Computed values

Compound, Symmetry, System, Method, Remark, Formation energy [eV per atom], experimental value
SbNbS4, I-4, -, r²SCAN+D3(BJ), -, -0.5, -
V2MnCoP2, R3m, -, DFT-PBE, -, -0.7, -
Ga3B2N5, I-4m2, -, PET-OMat-S (machine-learned potential), -, -0.5, -
Ga4TeSe2S, P3m1, -, PBE+D3(BJ), -, -0.5, -
V2O5, Pmm2, -, DFT-PBE, doubtful: it includes the strain energy of another functional's geometry, -2.1, V2O5 (Pmmn): formation enthalpy -1551.3 kJ/mol (298 K)
YLuAl2O6, I-42m, -, DFT-PBE, -, -3.2, -
Mg3CdZn2Se6, P3m1, -, DFT-r2SCAN, -, -1.1, -
MgSiN2, R3m, -, PW91, -, -1.0, -
CrTaC2, R-3m, ferromagnetic, DFT-PBE, -, -0.2, -
Ba2SrCo3O6, P6_322, -, PBE+U, -, -2.0, -
CoTi2, Fm-3m, -, optB88-vdW, -, -0.1, -
Mg14AlSb, P-6m2, -, SevenNet-l3i5 (machine-learned potential), -, 0.0, -
CsRbOs4O12, I-4m2, -, DFT-PBEsol, -, -1.3, -
MnVNP, Cc, -, MACE-MPA-0 (machine-learned potential), -, -0.5, -
HfMoN2, P-3m1, -, PBEsol+SOC, -, -1.1, -
In2AlSb3, Cc, -, DFT-PBEsol, -, -0.1, -
Ga3Al3NAs5, Pmm2, -, MACE-MPA-0 (machine-learned potential), -, -0.3, -
IrInAs, F-43m, -, TPSS, -, 0.0, -
SnSi2CGe2, P3m1, -, PW91, doubtful: it includes the strain energy of another functional's geometry, 0.5, -
Pb2SnTiS6, Pm, -, PET-MAD-S 1.6 (machine-learned potential), doubtful: it includes the strain energy of another functional's geometry, -0.8, -
Al3V3N8, R3, -, DFT-PBEsol, -, -0.9, -
WRh, Pm-3m, -, PET-OMat-S (machine-learned potential), -, 0.4, -
TiWO5, Pmc2_1, -, DFT-PBE, -, -2.4, -
HfTi2NbN4, P2/m, -, DFT-r2SCAN, doubtful: it includes the strain energy of another functional's geometry, -1.7, -